Simulation summary

cubic Sc<sub>2</sub>O<sub>3</sub>, zirconium-for-scandium substitution, charge -1, on the Sc site with 6 O at 2.08 to 2.16 Å, atom: O with 3 Sc at 2.08 to 2.16 Å and 1 Zr at 2.35 Å, 2.4 Å from the defect / HSE06 ΔSCF on r2SCAN geometries (remark: such values missed their lab check) / O 1s binding energy shift with respect to the pristine bulk: -0.41 eV
amorphous gallium zinc oxide with an atomic Ga:Zn ratio of 5:1, O atom (neighbours Ga at 1.82 Å (which has 4 O), Ga at 1.87 Å (4 O), Ga at 2.06 Å (5 O)), quenched structure 3, no defects / LAK ΔSCF on r2SCAN geometries (remark: not checked against measurements; a learned potential made the glass) / oxygen 1s core-level binding energy minus its mean value in the film without defects: 0.37 eV
amorphous gallium zinc oxide with an atomic Ga:Zn ratio of 1:2, O atom (neighbours Ga at 1.80 Å (which has 4 O), Zn at 1.91 Å (4 O), Zn at 1.92 Å (4 O)), quenched structure 5, no defects / LAK ΔSCF on r2SCAN geometries (remark: not checked against measurements; a learned potential made the glass) / oxygen 1s core-level binding energy minus its mean value in the film without defects: -0.74 eV
pristine NiSi(010) in the Pnma setting with b as the smallest lattice parameter, O atom (bonded to C; one of 5 alike) of intact adsorbed Cr(CO)6, adsorbed at an areal density of 0.89/nm² / PBEsol ΔSCF on r2SCAN+rVV10 geometries (remark: not checked against measurements; the thin slab distorts; the surface is metastable, as it has a lower form; at best metastable, as a reacted form is lower) / O 1s BE shift (after adding the work function of the surface without adsorbates, reference: O attached to C in Cr(CO)<sub>6</sub> vapor): -2.36 eV